DFT results

HfSiO4 [I41/amd], P on Si's site next to Si on Hf's site, charge 0, spin 1/2, about C1 symmetry, nucleus: O with 1 Si at 1.59 Å and 1 Hf at 2.09 Å, 2.69 Å from the atom with the most spin by r2SCAN on HSE06 geometries => ¹⁷O quadrupole coupling constant -2.49 MHz, atomic spin population (Voronoi partitioning) 0.049 electrons
RuOF4(ads) → RuOF3(ads) + F(ads) on Ru(0001) at a F precoverage of 11.8 nm⁻², surface cell area 1.02 nm² by harmonic transition-state theory on r2SCAN+rVV10//rev-vdW-DF2 (remark: the same calculation in rev-vdW-DF2 missed its lab check on clean surfaces' barriers; may be too fast, as any rise to the separated fragments isn't counted) => log10 k_fwd (s⁻¹) at 200 °C 6.2, log10 k_fwd (s⁻¹) at 300 °C 6.8, log10 k_fwd (s⁻¹) at 400 °C 7.3, log10 γ (reaction probability per gas-phase collision with the surface, no blocking by the layer, 300 °C) -6.3
Al3Ir [P6_3/mmc], freestanding 0.21 nm (11-20) film, conduction along [0001] at 300 K, thickness of 1 atomic plane by RPBE on rescaled r2SCAN geometries (remark: not checked against measurements; partly reconstructed from the ideal cut) => width-normalised Sharvin conductance GSh/W 2.40 G₀/nm, ballistic conductance per unit cross-sectional area 0.861 ×10¹⁵ S/m², ballistic conductance per area normalized to the bulk value 2.28, CRTA conductivity divided by the bulk value at identical τ 2.00
clean rutile TiO2 (110) surface, ordered monolayer of the sulfonic acid C4H10O3S (R-SO3H → RSO3* + H*, R = butyl, H* on a surface anion) by BEEF-vdW on rev-vdW-DF2 geometries (remark: this kind of calculation missed its lab check; sensitive to the slab's thickness; at one density or more, not every molecule is bonded to the surface; at one density or more, protons moved, so the layer isn't quite the equation's product) => surface density that minimises the energy per adsorbed molecule (2.61, 3.49 and 5.23 compared) 2.61 molecules/nm²
(111)-oriented bixbyite In2O3 with a bare surface, Cl atom (in Cl4Ta; bonded to Ta, and to In of the surface; Cl-Ta 2.55 Å, Cl-surface In 2.51 Å) of reacted TaCl5 (split into Cl4Ta (on In and O) and Cl (on In)), adsorbed at a surface density of 0.56 × 10¹⁴ per cm² by HSE06 ΔSCF on r2SCAN+rVV10 geometries (remark: its lab check passed, but had no case like this; other products may be lower) => Cl 2p3/2 BE (vs. E_vac of the adsorbate-free surface, one-point calibration to experiment) 204.10 eV
MgZnO2, Pmc2₁ phase, with 12.5% of Mg replaced by Al (2.6 × 10^21 cm^-3), periodically doped ordered alloy, neutral impurities, r2SCAN cell parameters from before doping, excluding SOC by TASK on r2SCAN geometries (remark: not checked against measurements) => electron Fermi energy referenced to the conduction band edge 1.495 eV
NbSi2 [P6222], Zn on Si's site, rich limits set by the pure elements or spontaneous vacancies, ignoring other compounds by optB86b-vdW on r2SCAN geometries (remark: not checked against measurements) => solution energy of Zn under Nb-rich conditions, relative to bulk Zn 0.04 eV, solution energy of Zn under Si-rich conditions, relative to bulk Zn 0.83 eV
IrSi [Pnma], point defect Ni(Si) by optB86b-vdW on r2SCAN geometries => Ni magnetic moment 0 Bohr magnetons